DFT results

[DFT-HSE06] Ag6Pd2Pt (100) [#12], d_slab = 4.2 Å (remark: doubtful): D(E) averaged from about 0.2 eV below to about 0.2 eV above EF = 0.309 states/eV per atom
[SOGGA] Mn2B (dimanganese boride) [#140], Mo dopant on a Mn site, 1-in-16 replacement (remark: doubtful: it includes the strain energy of another functional's geometry): substitution energy E_sub = 0.82 eV
[DFT-PBEsol] Ir3Zn7 (100) [#12], d_slab = 6.7 Å: workfunction = 4.86 eV
[SevenNet-0 (machine-learned potential)] CaLaCo4 [F-43m], neutral Ca vacancy, 24-atom cell, from the pure elements: formation energy E_f = -0.14 eV
[DFT-HSE06] Br2Cs2I4Ta [#12], K dopant on a Cs site, 1-in-8 replacement: substitution energy E_sub = 0.40 eV
[DFT (LDA)] NiS2 (nickel disulphide) [#14], 2D sheet, number of layers: 1: ionization potential (IP) = 5.54 eV
[DFT-PBEsol] NpSi (001) [#63], d_slab = 6.8 Å: workfunction = 4.20 eV
[rVV10] SbTeI (antimony telluride iodide) [#12], neutral Sb self-interstitial, relative to the pure elements, supercell of 36 atoms: formation energy E_f = 1.82 eV
[DFT-PBEsol] Al4As5Ga [#119]: longitudinal wave velocity of the polycrystalline aggregate = 5.584 km/s, polycrystalline transverse sound velocity = 3.164 km/s, elastic-constant Debye temperature TD = 369.4 K
[DFT-r2SCAN] MgSeTe3Zn3 [#160], neutral Zn on the Te site (site 3 of 3), relative to the pure elements, supercell of 32 atoms: formation energy E_f = 3.74 eV
[r²SCAN+SOC] AgCu6 (11-20) [#148], d_slab = 6.8 Å (remark: doubtful: it includes the strain energy of another functional's geometry): specific surface energy = 1.62 J/m^2
[rVV10] AlGaS3 [#36], 2D sheet, number of layers: 1: average electron effective mass = 0.37 m₀
[DFT (LDA)] Ag7AlAuGeSb [#8]: D(E) averaged from about 0.4 eV below to about 0.4 eV above EF = 0.323 states/eV per atom
[DFT-HSE06] O4Ra2Zr [#139]: theoretical electronic band gap = 4.53 eV
[EAM (force field)] Ag5Pt4 [#139]: C44 = 69.61 GPa, highest Γ-point phonon frequency of the simulation cell = 182.0 cm^-1, Voigt-Reuss-Hill Poisson ratio ν_VRH = 0.364, longitudinal wave velocity of the polycrystalline aggregate = 3.697 km/s, polycrystalline transverse sound velocity = 1.710 km/s, elastic-constant Debye temperature TD = 229.5 K
[DFT (LDA)] Zn3Zr (0001) [#194], d_slab = 8.6 Å: workfunction = 4.11 eV